Calculated properties

When PtCo<sub>2</sub>Ni<sub>2</sub>Si<sub>10</sub> (R3m) is calculated with MACE-MPA-0 (machine-learned potential), the elastic modulus C<sub>44</sub> is 42.31 GPa, the ν<sub>VRH</sub> is 0.372, the aggregate compressional wave velocity V<sub>P</sub> is 6.428 km s⁻¹, the speed of sound (shear waves, polycrystal) is 2.898 km s⁻¹ and the Debye temperature (elastic) is 405.9 K.